Simulation summary

| formula | symmetry | case | functional | DOS within ~0.4 eV of EF [states/eV per atom] |
|---|---|---|---|---|
| D022 NbPd3 | I4/mmm | - | SCAN | 0.455 |
| Ir | I4/mmm | Re_Ir, 1 in 36 | r2SCAN-L | 0.950 |